Calculated properties

When Ge1 P2 Ru3 Sc3 in No. 189 is calculated with DFT (r2SCAN), the 450 nm reflectance is 47 %, the 550 nm reflectance is 43 %, the 633 nm reflectance is 51 % and the 650 nm reflectance is 51 %.